{"formula": "LaScNi2", "sg": "#38", "xc": "r2SCAN", "ε′(633 nm)": 2.9, "imaginary part of the dielectric function at 633 nm": 21}
{"formula": "Sc2AuZn3", "sg": "Fmmm", "xc": "r2SCAN", "ε′(633 nm)": -6.3, "imaginary part of the dielectric function at 633 nm": 14}
{"formula": "SrNiSb", "sg": "P-6m2", "xc": "r2SCAN+rVV10", "ε′(633 nm)": 1.7, "imaginary part of the dielectric function at 633 nm": 8.0}
{"formula": "SrCaAgIn", "sg": "#216", "xc": "r2SCAN", "ε′(633 nm)": -0.10, "imaginary part of the dielectric function at 633 nm": 7.0}